| Compound | System | Theory | Remark | Result |
|---|---|---|---|---|
| the aqueous cleavage of the Si-O bond of Si(OH)F2-OSiH3 (a cluster model of SiO2) by acid hydrolysis with H3O⁺ | 6 further explicit waters, etchant at 1 mol/L, associative path | ωB97M-V/SMD//B3LYP-D4 | this method missed its lab check; probably too high, as the hydronium must stay beside the bond | electronic energy of the third intermediate relative to the separated reactants (adduct) -21.5 kJ/mol; electronic energy of the fourth transition state relative to the separated reactants (Si-O breaks) -22.5 kJ/mol; electronic energy of the product complex relative to the separated reactants -34.1 kJ/mol |
| orthorhombic Hf0.5Zr0.5O2 between TiN(111) electrodes | added O atom (bonded to 3 Ti at 2.20 to 2.27 Å and 2 Zr at 2.23 to 2.34 Å; 1.4 Å outside the electrode's outer plane that the polarization points towards) at interstitial O (1.4 Å outside the electrode's outer plane that the polarization points towards) in a stack | LAK ΔSCF on r2SCAN geometries | atoms' shifts narrowly missed their lab check; one small model of the interface; the stack's own moments are left out; the shift's zero is unsure by a few tenths of an eV | core-level O 1s binding-energy shift (relative to the mean line 3 to 5.5 Å from the metal in the orthorhombic Hf0.5Zr0.5O2 without the defect) -0.18 eV |